Simulation summary

[EAM (force field)] Mo7Ag (C2/m), -1% biaxial strain in the (001) plane: average volume per atom = 16 A^3/atom
[r²SCAN+rVV10] MnAsTe₃ (#12) (remark: doubtful: it includes the strain energy of another functional's geometry): enthalpy of formation = -0.1 eV atom⁻¹
[rev-vdW-DF2] Sn₂TeS (#123): modulus of rigidity (Hill average) = 26.79 GPa, modulus of elasticity (Hill average) = 66.76 GPa, C11 = 78.99 GPa, C12 = 45.65 GPa, C13 = 7.00 GPa, C33 = 116.6 GPa
[LDA] Si3Ge3N8 (Pm): conduction-band effective mass = 0.44 m_e